Calculated properties

Task: estimate the r2SCAN result for Al on Ir's site paired with one Ir vacancy in Al3Ir (P63/mmc) (remark: not checked against measurements; its lowest form is Al vacancy plus 2 × Al on Ir's site; a lower path may exist; may depend on the cell's size; may not be converged with the cell's size; the crystal distorts easily, so it may depend on the cell).
Answer: migration volume along c -5.7 Å^3 and unstable-mode frequency (magnitude) at the saddle point for diffusion along [001] 1.6 THz